Within HSE06 on r²SCAN geometries, a Ga atom (bonded to 5 O at 1.83 to 2.26 Å) in non-crystalline In-Ga oxide of metal composition In:Ga = 1:5 (defect-free quenched configuration #6) (remark: such values missed their lab check; a learned potential made the glass) is found to have a ⁷¹Ga quadrupolar coupling constant C_Q of 24.4 MHz.

Within PBE0-D3(BJ)//ωB97X-D3(BJ), the entrance-channel complex of the gas-phase WO2Cl2 + Al(C2H5)3 → WO2(C2H5)Cl + Al(C2H5)2Cl exchange reaction (S = 0) (remark: not checked against measurements) is found to have a relative enthalpy ΔH at 298 K (isolated reactants taken as zero) of -67.2 kJ mol⁻¹.

Fe_Ti at the 180° domain wall parallel to (110) in the tetragonal phase of PbTiO3 (a and b constrained to SrTiO3 substrate values, total defect charge q = -1, defect at x, y, z = (0.5, 0.5, 0.5) in the non-polar parent phase cell, one per 91 Å² of wall area) was studied in LDA on r²SCAN+rVV10 geometries (remark: not checked against measurements; uncorrected for its images' field, which can attract the wall; may not be converged with the cell's length), where its barrier to the wall stepping through the defect in the more favourable direction equals 0.186 eV, its barrier to the wall stepping through the defect in the less favorable direction equals 0.188 eV, its highest overall energy barrier for domain-wall motion past the defect in the easier direction equals 0.393 eV and its largest overall uphill energy for the domain wall to get past the defect, harder of the two directions equals 0.394 eV.

Within DFT-PBEsol, the band of the Mo-O stretch of O bonded to three La and Mo (mixed with the symmetric La-O stretch of O bonded to three La and Mo; one mode per cell) at the reacting site after the step O-H* + MoO2Cl2 → O-MoO2Cl* + HCl on (0001)-oriented hexagonal La2O3 with a hydroxylated surface (OH coverage: 10.0 nm⁻²) (simulation cell of 1.2 nm²) (remark: one of several forms of this termination; the product may have lower forms) is found to have an average length of the stretching bonds of 1.822 Å.

Within optB88-vdW//rev-vdW-DF2, cyclo[C(CHCH3)CHCHCHCH] adsorbed on Al-terminated NiAl(100) (remark: the same calculation in rev-vdW-DF2 missed its lab check) is found to have a binding energy to the surface (negative if bound) of -3.36 eV and a formation energy with CH4(g) and H2(g) as reference states of 4.85 eV.

Within r²SCAN+rVV10, ferroelectric t-BaTiO3(001) (P4mm) between (001)-oriented aluminum plates with no voltage across them (17 cation planes thick, ending in BaO, fcc Al strained to fit the film, started as one domain, polarity named as it started, at the interface that the polarization points toward) (remark: not checked against measurements; the film split into two opposed domains, so its polarization and field are only means; an electrode reconstructed) is found to have a N_contacts/A for O(film)–Al(electrode) of 6.4 per nm², a length of the shortest contact between oxygen in the film and aluminum in the electrode of 1.78 Å, an average O(film)–Al(electrode) bond length of 1.78 Å, a N_contacts/A for Ba(film)–Al(electrode) of 31.8 per nm², a length of the shortest contact between barium in the film and aluminum in the electrode of 3.32 Å and an average Ba(film)–Al(electrode) bond length of 3.57 Å.

the reaction C2H4* → CH2CH* + H* on Si-terminated HfSi(210) (axes b < c < a) was studied in RPBE//rev-vdW-DF2, where its activation energy (Ea) relative to the adsorbed reactant state equals 1.01 eV and its apparent activation energy relative to the gas-phase reactant equals 0.75 eV.

an SnS-type monolayer of SiSe (in a form with the polar displacement turned along the zigzag axis, on the polar form's lattice) was studied in DFT (LDA) (remark: not checked against measurements; the gap closes away from the polar form, so it's sensitive to the k-mesh; the gap closes, so it's sensitive to the k-mesh), where its relative energy E_rel with the polar configuration as reference equals 43.84 meV per 4-atom cell.

A germanium dopant on a gallium site (Ge_{Ga}) in tetragonal AlGaSb2 in P-4m2 (atomically ordered alloy) was studied in r²SCAN+rVV10, where its Bader charge on Ge for defect charge state q = +1 equals 0.05 e and its Bader charge on Ge for defect charge state q = 0 equals 0.08 e.

Iron at an interstitial site (Fe_{i}) in hexagonal NTa in P-6m2 was studied in PBEsol on r²SCAN geometries (remark: not checked against measurements), where its solution energy of Fe relative to bulk Fe equals 6.74 eV.

W at the Ir(111)/TiN(111) coincidence interface with N-terminated TiN (one solute per 1.02 nm² of interface, lattice-matched at 16:13 surface cells with a 13.9° twist, mismatch strain of 0.8% and 0.8% taken up by TiN) was studied in RPBE (remark: the same calculation in r2SCAN missed its lab check; an idealized interface, with no sites tried inside the TiN), where its effect of solute on work of separation, per solute atom, Rice-Wang (positive = cohesion-enhancing, negative = embrittling), TiN-side fracture surface carrying the solute equals 1.31 eV.

a free-standing (100) film of 6 cation layers cut from polar orthorhombic (Pca21) ZrO2 (polar axis c, 1×2 cell, bare, doped with 1 N for O and 1 F for O per 51 Å² cell, dopants in the middle layers) was studied in r²SCAN on r²SCAN+rVV10 geometries (remark: not checked against measurements; the doped film is only metastable), where its solution energy of nitrogen for host + HF + NH3 → N-doped host + H2O equals 1.901 eV per N and its abs. change in face-to-face E_vac offset (doped vs. undoped) equals 0.14 eV.

A Zn atom (neighbours O at 1.93, 1.98 and 2.04 Å; H at 1.70 Å; nearest metal In at 2.88 Å; 1.7 Å from the defect) at an O vacancy holding one H (charge -1; as H on metal; the missing O was bonded to 2 In, 1 Ga and 1 Zn; nearest metals In at 1.7 Å, Zn at 2.2 Å, Ga at 2.3 Å, In at 3.1 Å and Ga at 3.4 Å) in a-InGaZnO (In:Ga:Zn = 2:3:1) was studied in HSE06 ΔSCF on r²SCAN geometries (remark: not checked against measurements; a learned potential made the glass; it may ionize in a larger cell; metals trap two of the electrons, and in HSE06 such forms are almost never as stable as charge +1; without the cell's charged background, about 0.2 eV higher per unit of positive charge), where its ΔEB(Zn 2p) with respect to the pristine-film Zn average equals -0.28 eV.

Ca segregant at the Σ3 (111)[1-10] STGB in bcc Mo (solute coverage of one atom per 0.69 nm²) was studied in DFT-r2SCAN (remark: only its sign was checked against measurements), where its solute-induced change in the work of separation per solute atom in the Rice-Wang model, lowest-energy site on either fracture surface (negative = embrittling) equals -3.25 eV and its ΔW_sep per unit area with the solute on its preferred fracture surface, at the most stable site equals -0.76 J/m^2.

Within rev-vdW-DF2, the reaction Co(Me-amd)2* → Co(Me-amd)* + Me-amd* on Co(0001) (Me-amd: N,N'-dimethylacetamidinate) (remark: this method puts whole depositions too far uphill) is found to have a reaction energy E_rxn, non-interacting separate adsorbates of 0.13 eV.

atomic N adsorbed on GaN(0001), with three F for every four top Ga atoms (0.95 adsorbates per nm²) was studied in r²SCAN+rVV10 (remark: the slab has an unscreened polarization field; a bond of the surface opens), where its net QTAIM charge of the adsorbate equals -0.71 e, its E_vac(after adsorption) − E_vac(before adsorption) equals 0.04 eV and its adsorbate spin magnetic moment from Hirshfeld partitioning (absolute value) equals 0.55 Bohr magnetons.

A carbon dopant on an aluminum site (C_{Al}) in alpha-Al2O3 (total magnetic moment 2 μB for q = +3 and 1 μB for q = +2) was studied in DFT-r2SCAN (remark: one charge would lose its carrier to a band; from an extrapolated curve; such values missed their lab check), where its energy released on relaxing charge state +3 from the equilibrium geometry of charge state +2 to its own equals 0.69 eV and its Huang–Rhys factor on the q = +3 potential energy surface, starting from the q = +2 structure equals 11.

The ligand transfer F* + AlCl(CH3)2 → CH3* + AlFCl(CH3), which hands CH3 to a top In atom (originally bonded to 3 O and 3 F; already with 2 CH3 in place of as many F; already 2.7 Å from its original site) on surface-fluorinated bixbyite In2O3(111) (F coverage: 3.4 atoms/nm²) (cell area 1.78 nm²) was studied in transition-state theory on RPBE//r²SCAN+rVV10 (remark: r2SCAN+rVV10 missed its lab check on barriers; the barrier may be largely the molecule's release from another site; the reagent may bind far more strongly at the surface's O), where its log10 of the rate constant (s⁻¹) from the adsorbed state at 150 °C equals -3.6, its log10 of the rate constant (s⁻¹) from the adsorbed state at 250 °C equals -0.6 and its log10 of the rate constant (s⁻¹) from the adsorbed state at 350 °C equals 1.4.

The band of the Si-O stretch of O bonded to B and Si (mixed with the bend of OH bonded to Si; bend of OH bonded to B; the higher in wavenumber of 2 such; one mode per cell) at the reacting site after the step B-O-H* + Hf(NMe2)4 → B-O-Hf(NMe2)3* + HNMe2 (earlier: BCl3 binds at O-H and loses Cl as HCl, then H2O replaces the grafted group's Cl with OH, releasing HCl (twice)) on (101) surface of α-cristobalite SiO2 with 4.9 Q³ silanols/nm² (simulation cell of 1.6 nm²) was studied in rev-vdW-DF2 (remark: not checked against measurements; the product may have lower forms), where its infrared intensity per cell for polarization perpendicular to the surface equals 0.6 km/mol.

A Ga atom (bonded to 4 O; 4.00 Å from the defect) at an O vacancy (charge +2; the missing O was bonded to 3 Ga; nearest metals Ga at 1.7 Å, Ga at 2.3 Å, Ga at 2.3 Å, Ga at 3.4 Å and Ga at 3.6 Å) in a-InGaZnO (In:Ga:Zn = 1:4:1) was studied in DFT-r2SCAN (remark: such values missed their lab check; a learned potential made the glass), where its ⁷¹Ga quadrupolar coupling constant C_Q equals 12.7 MHz and its quadrupolar asymmetry equals 0.80.

Within r²SCAN-D4//ωB97X-D3(BJ), the gas-phase abstraction Ti(N(CH3)2)2Cl2 + H → Ti(CH3NCH2)(N(CH3)2)Cl2 + H2 (remark: the same calculation in ωB97M-V missed its lab check on transition metals' reaction enthalpies) is found to have a ΔH_rxn at 298 K of -75.6 kJ mol⁻¹.

A C atom (bonded to 2 H, O and C) of intact adsorbed EtOH on bare Si(111), with adatoms and rest atoms (2×2) (adsorbate coverage of 0.65 per nm²) was studied in HSE06 ΔSCF on r²SCAN+rVV10 geometries (remark: not checked against measurements; the real surface's full reconstruction is left out; less sure, as electrons probably drifted into a level that the hole pulls down), where its C 1s CLS relative to the free EtOH molecule, C bound to 2 H, O and C equals 0.22 eV.

tetragonal (P42/nmc) Hf0.5Zr0.5O2 with Y on 12.5% of the cation sites and F on 6.25% of the anion sites (stress-free, one quasi-random Hf14Zr14Y4O60F4 cell) was studied in DFT-PBEsol (remark: the same calculation in r2SCAN+rVV10 missed its lab check; the tetragonal cell is distorted, and is tetragonal only on average; the cell is held, and may deform if free; linear only in small fields; functionals disagree widely; the atoms moved further after the cell was relaxed, which leaves some stress), where its mean static dielectric constant at fixed strain equals 31.2, its smallest principal static relative permittivity, strain-clamped equals 21.1, its intermediate principal clamped static permittivity ε^S equals 32.8 and its largest principal static relative permittivity ε^S equals 39.6.

missing O atom near the interface of amorphous HfO2 with amorphous SiO2, atomistic model 2 (5.3 Å into the amorphous SiO2 from interface 1, total charge 0, reaction: Si-Si + HF → Si-F + H-Si) was studied in r²SCAN + harmonic transition-state theory (remark: one path at one site in one model; only H's modes are counted; no tunnelling; not checked against measurements), where its deuterium kinetic isotope effect (kH/kD) on the forward rate constant at 125 °C equals 3.1, its deuterium kinetic isotope effect (kH/kD) on the forward rate constant at 400 °C equals 2.2, its KIE (kH/kD) of the reverse reaction at 125 °C equals 2.0 and its KIE (kH/kD) of the reverse reaction at 400 °C equals 1.6.